DFT results

Calculations on a complex of a zinc-on-gallium antisite and a substitutional tin impurity at the indium site in InGaZnO$_4$ [P2/m, no. 10] (Ga and Zn ordered in rows, charge +1, spin 1/2, on the In site with 6 O at a mean 2.19 Å, about Cs symmetry, nucleus: Zn with 4 O at 1.97 Å, part of the defect, 2.52 Å from the atom with the most spin) with r2SCAN on HSE06 geometries yield a quadrupole coupling eQVzz/h of ⁶⁷Zn of 10.4 MHz and a net spin on the atom (in its Voronoi cell) of 0.024 electrons.
Calculations on Al on Zn's site next to a vacancy of Zn in wurtzite ZnO [P63mc] (charge +1, spin 1, about Cs symmetry, nucleus: Zn with 4 O at 1.93 to 2.01 Å, 2.01 Å from the atom with the most spin, mean of 2 alike) with PBEsol on HSE06 geometries yield a quadrupole coupling eQVzz/h of ⁶⁷Zn of 8.49 MHz and a net spin on the atom (in its Voronoi cell) of 0.020 electrons.